{"compound": "hexagonal TiWC2 (titanium tungsten carbide)", "space_group": "P6_3/mmc, no. 194", "method": "r2SCAN", "ρ [g cm⁻³]": 10.44, "signed distance to the hull of all other phases (positive above) [meV per atom]": -18, "cohesive energy [eV atom⁻¹]": 7.58, "density of states at the Fermi level [per eV per atom]": 0.11}
{"compound": "Mg4Mn3Ni6Sb7", "space_group": "R3", "method": "r2SCAN", "theoretical band gap Eg [eV]": 0.00}